DFT results

formula	symmetry	method	result	measured
Sr2LuVO6	Cmc21, orthorhombic	r²SCAN	theoretical least direct gap 2.52 eV	-
MgAl2Se4	P-3m1, trigonal	HSEsol	volume 23.3 Å³ per atom	-
Ti3CO2	C2/m	GGA-PBE	density 5.16 g/cm³; energy above competing phases -20 meV/atom; cohesive energy 6.97 eV/atom; states at Fermi level 0.51 per eV per atom	-
YbMgPb	Pnma, orthorhombic	r²SCAN	shear modulus 28.8 GPa; Young's modulus 71 GPa	-
W2Co21B6	Fm-3m, cubic	r²SCAN	density 9.85 g/cm³; energy above competing phases 23 meV/atom; cohesive energy 5.39 eV/atom; states at Fermi level 0.76 per eV per atom	-
IrOF4	C2/c, monoclinic	r²SCAN+rVV10	largest atomic moment 0.97 μB; magnetisation 0.00 T; lead of parallel spins over the best other order -103 meV per magnetic atom	-
GeH3I	Cmc21	HSE06	theoretical band gap 4.46 eV	-
AgBiTe2	R-3m, rhombohedral	r²SCAN+rVV10	density 8.15 g/cm³; energy above competing phases 12 meV/atom; cohesive energy 2.84 eV/atom	AgBiTe2 (phase not stated): density = 8.14 g/cm³ (X-ray density)